Calculated properties

LaMoAsH (space group No. 129); r²SCAN; ΔH_f -0.77 eV per atom
BrF (space group No. 4); r²SCAN+rVV10; ΔH_f -0.55 eV per atom
Na2PbS2 (space group No. 60); r²SCAN+rVV10; ΔH_f -0.95 eV per atom
Ni10O11 (space group No. 12); r²SCAN+U; ΔH_f -1.04 eV per atom
TlAuTe (space group P63/mmc); r²SCAN+rVV10; ΔH_f -0.19 eV per atom
LaMnNi4 (space group No. 216); r²SCAN; ΔH_f -0.20 eV per atom [experimental value: LaMnNi4 (P6/mmm): formation enthalpy -32 kcal/mol, or -0.231 eV/atom (298 K, aluminum solution calorimetry)]
monoclinic FePO4; r²SCAN+U; ΔH_f -2.19 eV per atom [experimental value: FePO4 (phase not stated): formation enthalpy -299.6 kcal/mol (298 K)]
Tm2CO (space group Fd-3m); r²SCAN; ΔH_f -2.06 eV per atom
BaIn2As2 (space group No. 10); r²SCAN+rVV10; ΔH_f -0.81 eV per atom
BaCaSn (space group No. 62); r²SCAN; ΔH_f -0.83 eV per atom
CoPS (space group No. 31); r²SCAN; ΔH_f -0.61 eV per atom
Na4Cu2Se3 (space group I4/mmm); HSE; ΔH_f -0.80 eV per atom
P4S3Br2 (space group No. 31); r²SCAN+D4; ΔH_f -0.18 eV per atom
LiMo3Se3Br (space group P-1), no spin; r²SCAN; ΔH_f -0.80 eV per atom
lithium-intercalated graphite (LiC6); r²SCAN; ΔH_f -0.03 eV per atom
β-TaON (space group No. 14); r²SCAN+rVV10; ΔH_f -2.24 eV per atom